Sn$_2$TiTe$_2$Se$_4$ (C2/m)
functional: DFT (LDA)
remark: doubtful: it includes the strain energy of another functional's geometry
energy of mixing from Sn2TiSe6 and Sn2TiTe6 in the P-31m structure: 3.714 meV/atom